Within r2SCAN meta-GGA, polar orthorhombic (Pca21) HfO₂ with Mg on 6.25% of the cation sites and compensating vacancies on 3.12% of the O sites ((111)-oriented film, ε = +2% (biaxial), one Hf₃₀Mg₂O₆₂ special quasirandom structure, monodomain, x1 along the long cell axis, x3 along P referenced to fluorite) (remark: not checked against measurements) is found to have a piezoelectric coefficient e33 of -0.81 C/m², a piezoelectric coefficient e31 of -1.64 C/m², a piezoelectric coefficient e32 of -1.25 C/m², a piezoelectric coefficient e15 of -0.09 C/m² and a piezoelectric coefficient e24 of 0.70 C/m².
ZrO₂:(Lu,Ta) in the polar Pca2₁ phase, on 3.12% and 3.12% of cation sites respectively (at zero stress, single quasirandom Zr₃₀LuTaO₆₄ supercell without domain walls, tensor axes: 1 long axis, 3 along P (P = 0 in fluorite)) was studied in HSE06 hybrid DFT (remark: not checked against measurements), where its piezoelectric coefficient e33 equals -1.42 C/m², its piezoelectric coefficient e31 equals -2.13 C/m², its piezoelectric coefficient e32 equals -1.79 C/m², its piezoelectric coefficient e15 equals -0.34 C/m² and its piezoelectric coefficient e24 equals 0.65 C/m².